DFT results

We ran PET-MAD-S 1.6 (machine-learned potential) on P_Sb (site 1 of 2) in francium rubidium antimonide (FrRbSb₃) (Fmmm) (1 out of 18) and found that its substitutional energy is 0.13 eV.

We ran r2SCAN+D4 on La6CuSe5 (C2/m) and found that its electronic DOS in a window of about ±0.4 eV centered on the Fermi energy is 0.608 states/eV per atom.

When InHBr (C2/m) is calculated with HSE06 (remark: doubtful: it includes the strain energy of another functional's geometry), the formation energy per atom is -0.47 eV atom⁻¹.

When a (001) slab of Cr-Rh compound Cr₂Rh₅ (film thickness ca. 10 Å, Miller–Bravais indices {11-23} in the hexagonal parent, Ni substitution at the outermost Rh positions) is calculated with PBEsol, the work function Φ is 4.53 eV.

When Ca_Sc in scandium iridium oxide (Sc₃IrO₆) (R3̄) (1 out of 12) is calculated with SOGGA, the M_tot per cell is 0.999 μB and the highest spin moment of any atom is 0.345 μB.

We ran r2SCAN on CaPt4Au8 (C2/m) and found that its cell parameter a is 10.81 Å, its b-axis length is 9.234 Å and its unit cell dimension c is 5.616 Å.

We ran r2SCAN on ScInW2O8 (P-3m1) and found that its onset energy of strong light absorption (abs. coeff. 10/μm) is 4.385 eV, its 589 nm reflectivity is 11.98 %, its RI at 589 nm is 2.059, its absorption index k at 589 nm is 0.000, its RI at 193 nm is 1.879 and its absorption index k at 193 nm is 1.595.

When Bi_Hf in hafnium vanadium sulfide (HfVS₄) (P3̄m1) (1 out of 6) is calculated with r2SCAN+D3(BJ), the electronic DOS in a window of about ±0.4 eV centered on the Fermi energy is 0.455 states/eV per atom, the spin polarization near the Fermi level is 73.08 %, the M_tot per cell is 6.123 μB and the highest spin moment of any atom is 1.309 μB.

We ran HSE06 on As_Se (site 2 of 4) in FeSb₂Se₄ (P1̄) (1 out of 16) (remark: not the ground state) and found that its M_tot per cell is 11.02 μB and its highest spin moment of any atom is 3.460 μB.

We ran r2SCAN+SOC on Mo_Nb (site 4 of 4) in tantalum niobium carbide (Ta₂Nb₄C₃) (Cm) (1 out of 12) and found that its electronic DOS in a window of about ±0.4 eV centered on the Fermi energy is 0.336 states/eV per atom.

We ran HSE06 on the (100) face of zirconium manganese boride (ZrMn₂B₂) (I4/mmm) (11.8 Å thick) and found that its calculated band gap is 0.00 eV.

We ran r2SCAN+D4 on the (100) face of cerium copper silicide (CeCu₂Si₂) (I4/mmm) (8.1 Å thick) and found that its calculated band gap is 0.00 eV. As measured, bulk CeCu2Si2 (I4/mmm) has a band gap of 0 eV (a metal, no gap).

We ran r2SCAN on the (100) surface of LaBiO3 (Pnma) (9.7 Å film) and found that its ionization potential is 5.49 eV.

We ran LDA on the (101̄0) face of Zr-Ta compound ZrTa₂ (P6₃/mmc) (9.6 Å thick) and found that its calculated band gap is 0.00 eV.

When neutral v_Pd in Sr-Pd-Zn compound SrPd₂Zn (C2/m) (36 atoms/cell) is calculated with BEEF-vdW, the electronic DOS in a window of about ±0.4 eV centered on the Fermi energy is 0.349 states/eV per atom.

We ran SevenNet-l3i5 (machine-learned potential) on InSeO3F (P-1) and found that its G_VRH is 19.55 GPa, its Hill-averaged Young's modulus is 49.01 GPa, its Hill-averaged Poisson ratio is 0.254, its longitudinal sound velocity vl (polycrystalline) is 3.534 km s⁻¹, its transverse acoustic velocity vT in polycrystalline form is 2.030 km s⁻¹ and its elastic Debye temperature θD is 270.9 K.

When the (100) face of CdPb₂SSe₂ (I4mm) (8.4 Å thick) is calculated with HSE06, the calculated minimum vertical band gap is 1.717 eV.

When Hf₂TaS₄Se₂ (Cm) is calculated with rVV10, the V/N is 22.7 Å3/atom.

When the (110) face of Ti-Ni-Sn compound TiNi₂Sn (Fm3̄m) (6.4 Å thick) is calculated with HSE06, the electronic DOS in a window of about ±0.2 eV centered on the Fermi energy is 0.549 states/eV per atom.

When neutral v_C in C₂BiO₃ (C2/m) (36-atom supercell, referenced to the pure elements) is calculated with rev-vdW-DF2, the E_f is 0.62 eV.

When Rh_Hf in rock salt HfN (Fm3̄m) (1 out of 16) is calculated with PBEsol, the electronic DOS in a window of about ±0.4 eV centered on the Fermi energy is 0.367 states/eV per atom, the spin polarization near the Fermi level is -6.17 %, the M_tot per cell is 1.639 μB and the highest spin moment of any atom is 1.047 μB.

We ran r2SCAN+SOC on the (101) face of Zr₄GeSi (P4/mcc) (6.2 Å thick) (remark: doubtful: it includes the strain energy of another functional's geometry) and found that its surface energy σ is 2.02 J m-2.

We ran r2SCAN on MgCu2SiSSe3 (Cm) and found that its conduction-band effective mass is 0.19 m0.

When the (100) surface of AgAl3 (P4/nmm) (5.7 Å film) is calculated with r2SCAN, the electronic DOS in a window of about ±0.2 eV centered on the Fermi energy is 0.316 states/eV per atom.

We ran M06-SX on Sn_Ga (site 2 of 6) in Ga₃P₂As (P3m1) (1 out of 24) and found that its calculated highest occupied to lowest unoccupied eigenvalue gap is 0.000 eV.

When the Rh-Co-Ga compound Rh₄CoGa₅ (P4/mmm) is calculated with PBEsol, the cell parameter a is 2.974 Å, the unit cell dimension c is 14.74 Å, the density is 10.43 g cm⁻³, the mean nearest-neighbor separation is 2.554 Å and the closest atom–atom distance is 2.492 Å.

When Se substituting for As in Ba2ZnAsSb (P21/m) (12.5% Se) is calculated with r2SCAN+D4 (remark: doubtful: the moment doesn't fit the electron count, so bands are partly filled on this k-mesh), the M_tot per cell is 0.611 μB and the highest spin moment of any atom is 0.024 μB.

When the (010) surface of Ba2Se3 (P-1) (4.9 Å film) is calculated with optB88-vdW, the calculated minimum vertical band gap is 2.047 eV.

We ran r2SCAN on Ru_In (11-fold site) in Ni-In compound Ni₂In₃ (P3̄m1) (1 out of 18) and found that its cell parameter a is 4.364 Å, its unit cell dimension c is 5.262 Å, its ⟨d⟩ from the doped site to its 11 NNs is 2.788 Å and its atomic volume change ΔΩ/Ω0 is -1.348 %.

When Ti_Y in Y-Ir-Ga compound YIrGa (Pnma) (1 out of 8) is calculated with r2SCAN, the cell parameter a is 6.722 Å, the b-axis length is 4.315 Å, the unit cell dimension c is 7.661 Å, the ⟨d⟩ from the doped site to its 16 NNs is 3.169 Å and the atomic volume change ΔΩ/Ω0 is -2.261 %.

When zirconium nickel silicide (Zr₃Ni₄Si₄) (Immm) is calculated with r2SCAN, the V/N is 14.2 Å3/atom.

We ran HSE06 on neutral v_Te (next to 2 Mo and 1 W) in Mo₃WSe₆Te₂ (Pm) (24 atoms/cell) and found that its calculated max. energy gap near EF is 0.725 eV and its calculated highest occupied to lowest unoccupied eigenvalue gap is 0.725 eV.